Task: estimate the AM05 result for As9Se4S2 [P-1].
Answer: density of states N(E) averaged over approximately E$_F$ ± 0.4 eV 0.323 states/eV per atom